Calculated properties

crystal  symmetry  system  functional  remark  result
cubic Cr₂Ag₆O₉  Fm3̄m, cubic  -  r²SCAN+U  -  cell volume per atom 14.2 Å3/atom
trigonal Pa₂KAs₃  P3̄m1, trigonal  -  PBE  -  cell volume per atom 28.0 Å3/atom
KTh4Ni4  Pmmn  no spin  r²SCAN+rVV10  -  cell volume per atom 25.2 Å3/atom
orthorhombic ZrPbF₆  Cmme, orthorhombic  element: F, temperature: 800, vacancies: 0  PET-MAD, by classical dynamics  an upper limit  log10 of the F tracer diffusivity D* (or its upper limit) from 800 K MD simulations of the pristine crystal with a universal ML force field -7.40 cm²/s; log10 of the F-ion conductivity (or its upper bound) at 800 K in the defect-free crystal from MD with a universal machine-learning potential -2.32 S/cm